[DFT-r2SCAN] 6H-Ru2Ba3LiO9 (remark: not the ground state; doubtful: it includes the strain energy of another functional's geometry): ΔH_f = -2.15 eV/atom
[PET-OMat-S (machine-learned potential)] Al6As4SbP (Cm, no. 8): ΔH_f = -0.43 eV/atom
[DFT-PBEsol] ordered Si0.75Ge0.25O2 (P3m1, no. 156): ΔH_f = -2.42 eV/atom
[DFT-r2SCAN] ordered CrI0.5Br2.5, 2D sheet (remark: doubtful: it includes the strain energy of another functional's geometry): ΔH_f = -1.13 eV/atom